{"formula": "rhombohedral HfSiC₂", "sg": "R3m", "case": "neutral Si self-interstitial, calculated in a cell of 28 atoms", "xc": "PBEsol", "largest host-atom relaxation distance [Å]": 0.230}